Formula & Case & Theory & Remark & Co-O bond length in the transition state (breaking bond) [Å] & Magnitude of the TS imaginary frequency with the slab atoms held fixed [1/cm] & Q_ads^TS (Bader, net) [e] & ZPE difference between transition state and initial state [eV] \\
\hline
reaction Co(acac)2* → Co(acac)* + acac* on Si-terminated CoSi2(111) precovered with 2.7 acac per nm² & 1.49 nm² cell, acac: acetylacetonate & rev-vdW-DF2 & the barrier may be far too high, as the path may not begin at the reactant's lowest pose; the layer rearranges into a higher form than its reference, and a lower one may exist; the search may have missed a lower arrangement of the layer & 2.51 & 63 & -2.29 & -0.06 \\